DFT results

Q: What does r²SCAN+SOC give for a Ru_Ta center (7-fold site) in orthorhombic Ta3B4 (space group #71) (substitution level 1/15) (remark: doubtful: it includes the strain energy of another functional's geometry)?
A: The substitution energy is 1.7 eV.

Q: What does GGA-PBEsol give for an orthorhombic Hf2IrSi2(100) slab (space group #71) (film thickness 3.8 Å)?
A: The density of states within about 0.2 eV of the Fermi level is 0.966 states/eV per atom.

Task: estimate the HISS result for antiperovskite Sr3SnO.
Answer: calculated widest gap near the Fermi level 0.330 eV and calculated gap between filled and empty levels 0.330 eV

Task: estimate the GGA-PBEsol result for a tetragonal MnFeAl(100) slab (space group #129) (film thickness 11.2 Å).
Answer: mean distance to the nearest neighbour 2.386 Å, distance between the film's outermost nuclei 9.933 Å and shortest distance between two atoms 2.320 Å

Task: estimate the BEEF-vdW result for a sheet of SnGeSe4 (space group P21/m) (1 layer) (remark: doubtful: it includes the strain energy of another functional's geometry).
Answer: energy of formation -0.1 eV/atom

Task: estimate the r²SCAN result for a neutral Li interstitial in Y6ScGaN8 (space group R-3m) (48-atom cell).
Answer: calculated widest gap near the Fermi level 0.818 eV and calculated gap between filled and empty levels 0.000 eV

Task: estimate the rev-vdW-DF2 result for an atomically thin sheet of rhombohedral InSbO3 (space group #148) (3-layer-thick film).
Answer: mean electron mass 2.61 m_e

Task: estimate the WC result for a C_i^0 center in trigonal Hf3NbAl2C2 (space group #156) (supercell of 32 atoms).
Answer: density of states within about 0.4 eV of the Fermi level 0.371 states/eV per atom